DFT results

GW (G0W0 from HSE06) run on InPS3Se (#1), -1.5% uniaxial strain along [001] finished: theoretical bandgap = 3.73 eV